Computed values

We ran DFT-PBEsol on a 2D Al2Te3 monolayer of the α-In2Se3 structure type (in a form with sixfold metals and the middle anion off-centre, on its own relaxed lattice) (remark: not checked against measurements; the gap closes away from the polar form, so it's sensitive to the k-mesh) and found that its relative energy with respect to the polar structure is 1.78 meV per 5-atom cell. We ran DFT-PBEsol on an α-In2Se3-type monolayer of Ga2SSe2 (S-Ga-Se-Ga-Se from the bottom) (the polar form is the one with its fourfold metal below, in a form with sixfold metals and the middle anion centred (AbCaB), on its own relaxed lattice) (remark: not checked against measurements) and found that its relative energy with respect to the polar structure is 242.92 meV per 5-atom cell. When an α-In2Se3-type monolayer of GaInSe3 (Se-Ga-Se-In-Se from the bottom) (the polar form is the one with its fourfold metal below, in a form that is polar, but stacked as AbBaC, on the polar form's lattice) is calculated with r2SCAN+rVV10 (remark: not checked against measurements), the relative energy with respect to the polar structure is 5.92 meV per 5-atom cell. When an α-In2Se3-type monolayer of GaInS2Se (S-Ga-Se-In-S from the bottom) (the polar form is the one with its fourfold metal below, in a form that is polar, but stacked as AbBaC, on the polar form's lattice) is calculated with DFT-PBEsol (remark: not checked against measurements), the relative energy with respect to the polar structure is -0.35 meV per 5-atom cell. When an α-In2Se3-type monolayer of AlInSe2Te (Se-Al-Te-In-Se from the bottom) (the polar form is the one with its fourfold metal below, in a form with sixfold metals and the middle anion centred (AbCaB), on the polar form's lattice) is calculated with DFT (LDA) (remark: not checked against measurements; rough, as the gap is nearly or fully closed; the gap closes away from the polar form, so it's sensitive to the k-mesh; the polar form is unstable), the relative energy with respect to the polar structure is -107.31 meV per 5-atom cell.